Computed values

Task: estimate the MACE-MPA-0 (machine-learned potential) result for Hf2Mo (space group Cmcm) (+1% uniaxial strain along [010]).
Answer: volume per atom 19.9 Å3/atom

Task: estimate the SevenNet-l3i5 (machine-learned potential) result for Mo4TaNb2 (space group R3m).
Answer: G_VRH 39.24 GPa, Hill Young's modulus EH 111.5 GPa, C11 285.1 GPa, C12 213.1 GPa, C13 203.2 GPa and C33 282.9 GPa

Task: estimate the DFT-PBEsol result for Cu2Al2Se3Te (space group C2).
Answer: computed minimum direct band gap 0.850 eV

Task: estimate the DFT (LDA) result for Mg2Si2PSbAs2 (space group C2) ((001) biaxial strain, ε = +1.5%).
Answer: strain energy per atom 3.387 meV per atom and mean in-plane stress σ∥ (positive = tensile) 1.499 GPa

Task: estimate the r²SCAN+D4 result for Bi2AuGa (space group R3m) (at 3 gigapascals).
Answer: density of states within about 0.2 eV of the Fermi energy 0.444 states/eV per atom and mean Fermi speed 6.862 10⁵ m/s

Task: estimate the PET-OMAD-S (machine-learned potential) result for 2H-CuScO2 (+3.38% [0001]/[11-20] shear strain).
Answer: strain energy per atom 0.590 meV per atom and shear stress 0.583 GPa

Task: estimate the PBEsol+DMFT result for Fe10VMn (space group C2/m).
Answer: maximum dynamically screened moment of a d shell in the paramagnetic state 2.243 μB and max. d-shell μ_inst 2.823 μB

Q: What does DFT-PBEsol give for AlCaSr2 (space group P4mm) (remark: without LO-TO splitting)?
A: The highest Γ-point phonon frequency is 200 cm⁻¹.